DFT results

Formula  System  Method  Total energy per atom referenced to zero strain [meV/atom]  Average in-plane normal stress (+ tensile, − compressive) [GPa]
tetragonal lead(II) oxide  +2.25% biaxial strain in the (001) plane, other dimensions held  rev-vdW-DF2  6.991  2.580